DFT results

The Sb_{Te} defect in a sheet of GaTe (sublattice concentration 1/18) was studied in PBE+D3(BJ) (remark: doubtful: the moment doesn't fit the electron count, so bands are partly filled on this k-mesh), where its total spin moment per cell equals 0.500 Bohr magnetons and its highest spin magnetic moment among all atomic sites equals 0.068 Bohr magnetons.
Within PBE+D3(BJ), the S_{Se}^0 defect (next to 3 W) in ordered W0.75Mo0.25S1.5Se0.5 (space group Cm, no. 8) (36 atoms/cell) is found to have an avg. 1NN radial relaxation around the defect (+ outward, − inward) of -0.007 Å and a displacement d_max of the most displaced host atom of 0.037 Å.
Within DFT-PBEsol, Bi substituting for Ti (site 1 of 2) in HfZrTi2S8 (space group Pm) (1 in 4) is found to have a ΔE_sub of 3.9 eV.
The Ag_{Cu}^0 defect in AgCuAl (space group P3m1, no. 156) (27 atoms/cell) was studied in DFT-PBEsol, where its avg. 1NN radial relaxation around the defect (+ outward, − inward) equals 0.045 Å and its displacement d_max of the most displaced host atom equals 0.053 Å.